DFT results

Calculations on an H atom (neighbours In at 1.87 Å (which has 4 O), Zn at 1.88 Å (3 O), Zn at 2.23 Å (4 O); nearest O at 2.46 and 2.58 Å) at an O vacancy holding one H (charge +1; as H on metal; the missing O was bonded to 2 In and 2 Zn; nearest metals In at 2.0 Å, Zn at 2.2 Å, Zn at 2.2 Å, In at 2.6 Å and Zn at 3.2 Å) in amorphous InGaZnO4 with HSE06 on r2SCAN geometries (remark: such values missed their lab check, which had only other elements; a learned potential made the glass) yield a ²H quadrupole coupling constant C_Q of -0.034 MHz and a quadrupole asymmetry parameter η of 0.78.

Calculations on an H atom (of a hydroxyl; nearest O at 0.975 and 2.18 Å; its O has Ga at 1.91 Å (which has 4 O), Zn at 2.02 Å (4 O), In at 2.53 Å (5 O)) at interstitial H (charge +1; as a hydroxyl; nearest metals Ga at 2.4 Å, Zn at 2.5 Å, Ga at 2.9 Å, In at 3.0 Å and In at 3.0 Å) in non-crystalline In–Ga–Zn oxide with [In]:[Ga]:[Zn] = 1:3:2 with LAK on r2SCAN geometries (remark: such values missed their lab check, which had only other elements; a learned potential made the glass) yield a ²H quadrupole coupling constant C_Q of 0.266 MHz and a quadrupole asymmetry parameter η of 0.07.

With LAK on r2SCAN geometries, we obtain for an H atom (neighbours Zn at 1.71 Å (which has 3 O), In at 2.00 Å (4 O), In at 2.03 Å (4 O); nearest O at 2.69 and 2.70 Å) at an O vacancy holding one H (charge -1; as H on metal; the missing O was bonded to 2 In and 2 Zn; nearest metals Zn at 1.9 Å, In at 2.1 Å, In at 2.1 Å, Zn at 2.5 Å and In at 3.2 Å) in non-crystalline In–Ga–Zn oxide with [In]:[Ga]:[Zn] = 5:1:6 (remark: such values missed their lab check, which had only other elements; a learned potential made the glass; it may ionize in a larger cell; metals trap two of the electrons, and in HSE06 such forms are almost never as stable as charge +1; the sign means little, as η is near 1) a ²H quadrupole coupling constant C_Q of -0.041 MHz and a quadrupole asymmetry parameter η of 1.

With HSE06 on r2SCAN geometries, we obtain for an H atom (of a hydroxyl; nearest O at 0.975 and 2.16 Å; its O has Zn at 1.94 Å (which has 4 O), Zn at 2.11 Å (4 O), In at 2.30 Å (6 O)) at interstitial H (charge +1; as a hydroxyl; nearest metals Zn at 2.3 Å, Zn at 2.5 Å, Zn at 2.5 Å, In at 2.6 Å and In at 2.7 Å) in amorphous In-Ga-Zn oxide (In:Ga:Zn = 3:1:2) (remark: such values missed their lab check, which had only other elements; a learned potential made the glass) a ²H quadrupole coupling constant C_Q of 0.267 MHz and a quadrupole asymmetry parameter η of 0.01.

With LAK on r2SCAN geometries, we obtain for an H atom (of a hydroxyl; nearest O at 1.008 and 1.60 Å; its O has Ga at 2.11 Å (which has 6 O), In at 2.18 Å (6 O), In at 2.51 Å (6 O)) at interstitial H (charge +1; as a hydroxyl; nearest metals Ga at 2.5 Å, In at 2.5 Å, In at 2.6 Å, Ga at 2.7 Å and In at 2.8 Å) in non-crystalline In–Ga–Zn oxide with [In]:[Ga]:[Zn] = 4:2:3 (remark: such values missed their lab check, which had only other elements; a learned potential made the glass) a ²H quadrupole coupling constant C_Q of 0.170 MHz and a quadrupole asymmetry parameter η of 0.08.

With LAK on r2SCAN geometries, we obtain for an H atom (of a hydroxyl; nearest O at 0.995 and 1.68 Å; its O has In at 2.14 Å (which has 6 O), In at 2.25 Å (6 O), In at 2.27 Å (6 O)) at an O vacancy holding two H (charge +2; as one H on metal and a hydroxyl; the missing O was bonded to 1 In and 2 Ga; nearest metals In at 1.8 Å, Ga at 1.8 Å, Ga at 2.7 Å, Ga at 2.9 Å and Ga at 3.5 Å) in amorphous In-Ga oxide (In:Ga = 3:1) (remark: such values missed their lab check, which had only other elements; a learned potential made the glass) a ²H quadrupole coupling constant C_Q of 0.199 MHz and a quadrupole asymmetry parameter η of 0.02.

With HSE06 on r2SCAN geometries, we obtain for an H atom (of a hydroxyl; nearest O at 0.976 and 1.90 Å; its O has In at 2.14 Å (which has 6 O), In at 2.17 Å (6 O)) at interstitial H (charge -1; as a hydroxyl; nearest metals In at 2.5 Å, In at 2.8 Å, In at 2.8 Å, In at 3.1 Å and In at 3.4 Å) in amorphous ternary oxide containing indium and zinc in a mole ratio of 2 to 1 (remark: such values missed their lab check, which had only other elements; a learned potential made the glass; metals trap two of the electrons, and in HSE06 such forms are almost never as stable as charge +1; includes a lasting rearrangement of the glass) a ²H quadrupole coupling constant C_Q of 0.263 MHz and a quadrupole asymmetry parameter η of 0.05.

With HSE06 on r2SCAN geometries, we obtain for an H atom (neighbours Ga at 1.52 Å (which has 4 O); nearest O at 2.38 and 2.53 Å) at an O vacancy holding two H (charge 0; as two H on metals; the missing O was bonded to 3 Ga; nearest metals Ga at 1.8 Å, Ga at 1.8 Å, Ga at 2.5 Å, Ga at 3.1 Å and Ga at 3.5 Å) in amorphous Ga2O3 (remark: such values missed their lab check, which had only other elements; a learned potential made the glass) a ²H quadrupole coupling constant C_Q of 0.084 MHz and a quadrupole asymmetry parameter η of 0.06.